According to DD-RSH-CAM, baddeleyite-type hafnium(IV) oxide has a calculated band gap of 6.72 eV. In the lab, it shows a band gap of 5.7 eV (monoclinic).
According to HSE06, AgGaSe2 (P-4m2) has a calculated band gap of 0.94 eV. Experimentally, AgGaSe2 (I-42d) has a band gap of 1.83 eV.